Simulation summary

We ran ωB97M-V//ωB97X-D3(BJ) on the gas-phase dissociation WO2H(OiPr)⁺ → W(O)H(OiPr)⁺ + O (remark: not checked against measurements) and found that its E_diss at 0 K is 4.44 eV.
When a free pair of neutral beryllium and tungsten atoms (lowest electronic state found, relative to the separate atoms) is calculated with scalar-relativistic ωB97M-V (remark: not checked against measurements; lacks spin-orbit coupling, which matters here), the pair interaction energy at an interatomic distance of 2.2 Å is -1.044 eV.
When the reaction O-HfCl(OH)2* + H2O → O-Hf(OH)3* + HCl (co-reactant's ligand exchange; following O-H* + HfCl4 → O-HfCl3* + HCl and then O-HfCl3* + H2O → O-HfCl2(OH)* + HCl and then O-HfCl2(OH)* + H2O → O-HfCl(OH)2* + HCl; the grafted Hf is bonded to one O and one OH of the surface) on hydroxylated α-cristobalite SiO2(101) with 4.9 single silanols per nm² (1.63 nm² cell) is calculated with r2SCAN+rVV10 (remark: this method missed its lab check on barriers; the saddle may be that of another motion), the activation barrier from the adsorbed state is 0.89 eV, the transition-state energy relative to the separated reactants is 0.07 eV, the Ea,rev (from adsorbed products) is 0.09 eV and the overall activation energy, largest rise from any state to a later one, with desorption included is 1.21 eV.
We ran r2SCAN+rVV10 on Hf0.5Zr0.5O2 (polar orthorhombic, Pca2_1) co-doped with Gd on 3.12% and Sc on 3.12% of cation sites, with charge-compensating vacancies on 1.56% of the O sublattice (stress-free, one quasi-random Hf15Zr15GdScO63 cell) and found that its effective CN of Gd is 6.2, its d_mean(Gd), bond length is 2.291 angstrom, its effective CN of Hf is 6.7, its d_mean(Hf), bond length is 2.129 angstrom, its effective CN of Zr is 6.6 and its d_mean(Zr), bond length is 2.143 angstrom.
We ran transition-state theory on r2SCAN+rVV10 on the reaction HfCpCl3 → C5H4Cl3Hf* + H* (by C-H scission; HfCpCl3 = trichloro(cyclopentadienyl)hafnium) at a full inhibitor layer of butanethiol (bound by BuSH → C4H9* + S* + ½ H2; 2.7 per nm²) on pristine W(110) (1.48 nm² cell, gas at 10 Pa) (remark: not checked against measurements; the inhibitors move aside, over an unknown barrier; with estimated vibrations) and found that its activation energy for reaction out of the adsorbed state from the Arrhenius equation at 250 °C is 1.18 eV, its log10 of the pre-exponential factor for the reaction from the adsorbed state in s⁻¹ at 250 °C is 12.2, its log10 of the forward rate constant from the adsorbed state (s⁻¹) at 250 °C is 0.8, its log10 of the reverse rate constant in s⁻¹ at 250 °C is 3.0 and its log10 of the reactive uptake coefficient at 250 °C is -10.6.
When W on Hf's site next to interstitial H in HfZrO4 (Pc) (an ordered alloy, in its lowest form at each charge) is calculated with DD-r2SCAN (remark: not checked against measurements), the relaxation volume at charge +1, Fermi level at the top of the valence band is -0.8 Å3 and the relaxation volume at charge +1, Fermi level at the bottom of the conduction band is 1.4 Å3.
We ran r2SCAN + harmonic transition-state theory on a-Al2O3/a-In3GaZn2O8 interface with a nearby oxygen vacancy (1.3 Å into the amorphous Al2O3 from interface 1, total charge +2, reaction: H in the O vacancy + H on a nearby anion → the vacancy + H2) (remark: one path at one site in one model; an end point may not be fully relaxed; may include a change elsewhere in the stack; only H's modes are counted, with one too many at the saddle; no tunnelling; not checked against measurements) and found that its factor by which the reverse reaction is faster with hydrogen than with deuterium at 125 °C is 1.6 and its factor by which the reverse reaction is faster with hydrogen than with deuterium at 400 °C is 1.5.
We ran LAK on r2SCAN geometries on monoclinic β-Ga2O3 (C2/m) with 4.17% of the Ga atoms replaced by Hf (1.6×10²¹ cm⁻³) (periodic array of neutral dopants, site beside 6 O, at the undoped r2SCAN lattice, site symmetry m, no spin-orbit coupling) (remark: the same calculation in HSE06 missed its lab check) and found that its Fermi level relative to the valence band maximum is 4.666 eV, its blue shift of the absorption edge is 1.434 eV, its electron optical effective mass is 0.489 mₑ and its Drude plasma frequency is 2.11 eV.
When the reaction Ir(hfac)(CO)* → Ir(hfac)* + CO* on Ir(111) (hfac: hexafluoroacetylacetonate) is calculated with harmonic transition-state theory on rev-vdW-DF2 (remark: this method missed its lab check on barriers), the log10 of the forward rate constant in s⁻¹ at 200 °C is 8.3, the log10 of the forward rate constant in s⁻¹ at 300 °C is 9.2, the log10 of the forward rate constant in s⁻¹ at 400 °C is 9.9 and the log10 of the backward rate constant in site⁻¹ s⁻¹ at 300 °C and unit coverages is 7.5.
We ran r2SCAN + SOC on orthorhombic CoSb2 (r2SCAN structure, axes c < a < b) and found that its areal ballistic conductance for transport normal to the (111) plane is 0.356 ×10¹⁵ S/m².
When the initial uptake of dicarbonyl(methylcyclopentadienyl)(nitrosyl)molybdenum after the inhibitor butanethiol (100 Pa; a layer with a one-molecule gap in each cell wherever it stays) on pristine TiN(100) against an amorphous SiO2 surface carrying 4.1 OH groups per nm² (precursor at 10 Pa) is calculated with transition-state theory on rev-vdW-DF2//r2SCAN+rVV10 (no better than guessing on published processes) (remark: this method missed its lab check on sticking probabilities; first steps on ideal surfaces, not a film's selectivity; one patch of a glass that a learned potential made; the slab has a lower form; this approach missed its lab check on selectivity; uptake on TiN(100) is rough), the decades of uptake selectivity, TiN(100) over SiO2, at 150 °C is -13.9.
When 4H-SiC(0001), with one H on each top Si atom, after adsorbing 12.2 H per nm² (0.98 nm² cell) is calculated with r2SCAN+rVV10 (remark: a rebuilt layer, which a real surface needn't reach; on the hexagonally stacked one of this polytype's two terraces), the initial mean Bader charge of surface C later bonded to 1 added H is -2.89 e, the mean QTAIM (Bader) atomic charge of surface C in the modified surface, 1 added H attached is -2.18 e, the initial mean bond distance to back-bonded Si neighbours, intact bonds, for surface C that takes up 1 added H is 1.884 angstrom and the average length of the unbroken C–Si back bonds after surface modification, for surface C atoms with 1 added H attached is 1.874 angstrom.
When a Zn atom (bonded to 4 O; 2.37 Å from the defect) at an O vacancy (charge 0; the missing O was bonded to 1 In and 3 Zn; nearest metals In at 1.5 Å, Zn at 1.5 Å, Zn at 2.4 Å, Zn at 2.9 Å and In at 3.5 Å) in amorphous In-Ga-Zn oxide (In:Ga:Zn = 5:1:6) is calculated with HSE06 on r2SCAN geometries (remark: such values missed their lab check; a learned potential made the glass; it may ionize in a larger cell), the nuclear quadrupole coupling constant C_Q of ⁶⁷Zn is 29.1 MHz.
We ran transition-state theory on ωB97M-V//r2SCAN+rVV10 on the reaction butanal → butanal* (bound by its C and its O) on hydroxylated monoclinic ZrO2(-111), with 4.5 bridging OH per nm² (1.33 nm² cell, gas at 10 Pa) (remark: r2SCAN+rVV10 missed its lab check on sticking probabilities; includes a rearrangement of the surface; with estimated vibrations) and found that its log10 of the forward rate constant from the adsorbed state (s⁻¹) at 250 °C is 10.3.
We ran B2GP-PLYP-D3(BJ)//ωB97X-D3(BJ) on the F⁻ + CHF2CF2CH2⁺ (rearranged) ion-pair channel of gas-phase CHF2CF2CH2F under electron impact (parent molecule: 1,1,2,2,3-pentafluoropropane) (remark: not checked against measurements) and found that its reaction threshold energy from thermochemistry at 0 K is 9.18 eV.
We ran rev-vdW-DF2 on Al–I bond cleavage in Al(acac)I* giving Al(acac)* + I* on RhAl(110) with Al/Rh termination (acac: acetylacetonate) (remark: this method puts whole depositions too far uphill; a pose with a barely broken bond is lower) and found that its ΔE_rxn (species adsorbed separately) is -0.35 eV.
When the loss of one H atom from adsorbed CH2NCH2CH2N to the Al/Ni-terminated NiAl(110) surface, leaving CHNCH2CH2N* and H* is calculated with optB88-vdW//rev-vdW-DF2 (remark: not checked against measurements), the ΔE_rxn (species adsorbed separately) is 0.05 eV.
When a Ti atom (bonded to 2 O at 1.81 to 2.21 Å and 4 N at 2.06 to 2.22 Å; 2.2 Å from the defect's centre; in the electrode's outer plane) at an N vacancy (in the electrode's outer plane) in a stack of monoclinic ZrO2(010) between TiN(001) electrodes with 5.5 more O per nm² is calculated with r2SCAN ΔSCF (remark: atoms' shifts narrowly missed their lab check; one small model of the interface; includes a wider rearrangement of the stack; atoms move off their sites), the XPS binding-energy shift of Ti 2p from the same atom's defect-free value is -0.53 eV.
When the reaction O2* → 2 O* on Ru(10-15) precovered with 8.9 O per nm² (1.35 nm² cell) is calculated with harmonic transition-state theory on optB88-vdW//rev-vdW-DF2 (remark: the same calculation in rev-vdW-DF2 missed its lab check on clean surfaces' barriers; the layer rearranges into a higher form than its reference, and a lower one may exist; the search may have missed a lower arrangement of the layer; any barrier to entering the layer is left out), the log10 of the reactive uptake coefficient at 300 °C, excluding site blocking by the layer is 0.0.
When the enol of pentane-2,4-dione adsorbed on the clean (100) face of TiN (coverage 0.86 per nm², intact) is calculated with r2SCAN+rVV10, the length of the shortest adsorbate-to-surface C-Ti bond is 2.27 angstrom, the length of the shortest adsorbate-to-surface O-Ti bond is 2.00 angstrom, the largest change in C–O bond distance upon adsorption is 0.183 angstrom, the largest Δd(C-C) on adsorption is 0.100 angstrom and the largest change in O–H bond distance upon adsorption is -0.047 angstrom.
We ran DFT (PBEsol) on cubic Mg3Ru2 (P4132, No. 213) (r2SCAN structure) and found that its product of bulk resistivity and electron mean free path, ρ₀λ, for constant mean free path is 31.3 ×10⁻¹⁶ Ω m².
We ran r2SCAN + T-matrix and Boltzmann transport on H_i in diamond (C) (neutral, 1 unpaired electron, 1e20 defects/cm³) (remark: this method missed its lab check; leaves out scattering by the defect's spin or reorientation) and found that its lattice thermal conductivity (T = 300 K, boundary mean free path Λb = 20 nm) is 68.7 W/mK, its lattice thermal conductivity (T = 300 K, boundary mean free path Λb = 100 nm) is 221 W/mK and its lattice thermal conductivity (T = 300 K, boundary mean free path Λb = 1000 nm) is 607 W/mK.
We ran r2SCAN meta-GGA on a free-standing 1.36 nm thick (110) film of MoSi2 (I4/mmm) (6 atomic layers) (remark: not checked against measurements) and found that its formation energy per atom relative to the parent bulk crystal at 0 K is 0.282 eV atom⁻¹ and its energy relative to bulk, normalised to the nominal surface area (T = 0 K) is 2.30 J m-2.
We ran ωB97M-V//ωB97X-D3(BJ) on electron-impact ion-pair formation from gas-phase RuHF3 giving RuHF2⁺ and F⁻ (remark: not checked against measurements; a ground state's spin is unsure) and found that its reaction threshold energy from thermochemistry at 0 K is 10.43 eV.
We ran PBEsol ΔSCF on HSE06 geometries on a Si atom (bonded to 4 Si at 2.33 to 2.37 Å; 1.9 Å into the Si from the Si/SiO2 interface at the channel's lower face) in a stack of Si(001) channel with La-doped HfO2/SiO2 as gate dielectric (remark: atoms' shifts narrowly missed their lab check; one small model of the interface; the frozen core made Si's shifts 12% too large in test molecules) and found that its Si 2p XPS peak shift towards higher binding energy from the average position inside the elemental silicon is -0.24 eV, its initial-state ΔBE(Si 2p) vs. mean line in the Si interior is -0.34 eV and its final-state (relaxation) component of the Si 2p chemical shift referenced to the mean peak position inside the silicon is 0.10 eV.
When the gas-phase dissociation CFI → CF + I is calculated with CCSD(T)//ωB97X-D3(BJ) (remark: not checked against measurements), the bond dissociation energy (BDE) at 0 K is 1.90 eV.
We ran r2SCAN with HSE06 band edges on Al on Ca's site in CaF2 (Fm-3m) (remark: this method missed its lab check) and found that its highest stable charge state is 1 e and its minimum stable charge state is -1 e.
When the gas-phase ion-pair formation e⁻ + SCl → S⁺ + Cl⁻ + e⁻ is calculated with B2GP-PLYP-D3(BJ)//ωB97X-D3(BJ) (remark: not checked against measurements), the reaction threshold energy from thermochemistry at 0 K is 9.55 eV.
We ran r2SCAN + T-matrix and Boltzmann transport on As_i in α-Al2O3 (charge +3, no free-carrier scattering, 1e20 defects/cm³, averaged over directions) (remark: this method missed its lab check on dopants that give free carriers; the defect's scattering is probably a little low) and found that its lattice thermal conductivity (LTC) at T = 200 K is 41.1 W/mK, its lattice thermal conductivity (LTC) at T = 400 K is 19.5 W/mK and its lattice thermal conductivity (LTC) at T = 600 K is 13.8 W/mK.
We ran r2SCAN meta-GGA on an In atom (bonded to 6 O; 3.77 Å from the defect) at an O vacancy holding one H (charge +1; as H on metal; the missing O was bonded to 2 In and 1 Ga; nearest metals In at 2.1 Å, In at 2.1 Å, Ga at 2.8 Å, Zn at 3.7 Å and Ga at 3.9 Å) in amorphous InGaZnO_x (In/Ga/Zn molar ratio 2/1/1) (remark: such values missed their lab check, which had only other elements; a learned potential made the glass; includes a lasting rearrangement of the glass) and found that its ¹¹⁵In C_Q is 152 MHz and its quadrupole asymmetry parameter η is 0.52.
When Fe migration by the interstitial mechanism in monoclinic HfO2 (P21/c) (path: the lowest for long-range travel, charge +3) is calculated with r2SCAN meta-GGA (remark: a change of spin could lower the barrier; a rival form or path lies close; the supercell may bias an open shell's anisotropy; not checked against measurements), the lowest eigenvalue of the saddle-point elastic dipole tensor relative to the orientation-averaged ground state (positive for lattice expansion) is 1.1 eV, the middle principal value of the elastic dipole difference between the transition state and the orientational average of the ground state, positive for expansion is 8.3 eV and the maximum eigenvalue of the elastic dipole difference P_saddle − ⟨Pgs⟩, with ⟨ ⟩ the average over orientations (positive = expansive) is 19.7 eV.
When the CH3C(CH2)CH3_ads → CH3C(CH2)CH2_ads + H_ads step on the Ru/Si-terminated surface of CsCl-type RuSi(110) is calculated with RPBE//rev-vdW-DF2, the transition-state energy referenced to the vapour-phase reactant is 1.24 eV.